First-principles data

## Si(110):F (1 F per top Si), etch step (*Si)(*SiF)SiF2 + HCl(g) → (*Si)SiClF2 + *SiHF (HCl breaking the Si-Si chain bond; once the site has reacted with 1 F2), A_cell = 1.25 nm²
r2SCAN+rVV10 results
length of the new silicon–chlorine bond in the reaction product: 2.02 Å
length of the new silicon–hydrogen bond in the reaction product: 1.48 Å